DFT results

Crystal, Theory, Remark, Compensating charge density (log10 of the value in cm⁻³)
"niobium-doped WS2 with a dopant concentration of 10^20.3 cm⁻³, grown at 1100 °C and anion share 0.85", r2SCAN, an upper limit, 12